Calculated properties

Calculations on Ti2NiN (Cmcm) with DFT-r2SCAN yield a states at the Fermi level of 0.81 per eV per atom.